compound; functional; remark; ΔE_dimerization per dimer (negative if bound) [eV]
gaseous Ga(NMe2)3; HSE06-D3(BJ)//r2SCAN+rVV10; only r2SCAN+rVV10 has a lab check's verdict; -1.63
gaseous In(C2H5)3; r2SCAN+rVV10; -; -0.62
gaseous AlFI2; rev-vdW-DF2//r2SCAN+rVV10; only r2SCAN+rVV10 has a lab check's verdict; -1.64